DFT results

Compound, System, Theory, Remark, Result
low-density a-InGaZnO4 (ρ = 5.24 g/cm³), "O atom (bonded to 1 In and 2 Zn; 2.81 Å from the defect) at an O vacancy (charge 0; the missing O was bonded to 2 Ga and 1 Zn; nearest metals Ga at 1.7 Å, Ga at 1.8 Å, Zn at 1.9 Å, Zn at 2.9 Å and Zn at 3.6 Å)", r2SCAN, not checked against measurements; a learned potential made the glass; with the core hole its sign may differ, "O 1s XPS binding energy shift (initial-state approximation) referenced to the mean of all O sites in the defect-free film -0.01 eV; ΔEB(O 1s, initial state) with respect to the same site in the defect-free cell 0.02 eV"
(10-10) surface of AlN with one NH2 group bonded to each outermost aluminum and one hydrogen atom to each outermost nitrogen, "band of the C-H stretch of CH3 bonded to N (the 3rd highest in wavenumber of 3 such; one mode per cell) at the reacting site after the step N-H* + Hf(NMe2)4 → N-Hf(NMe2)3* + HNMe2, cell area 0.9 nm²", r2SCAN+rVV10, not checked against measurements; noisy force constants; the product may have lower forms, absolute IR intensity A per cell (E-field perpendicular to the surface) 2.3 km/mol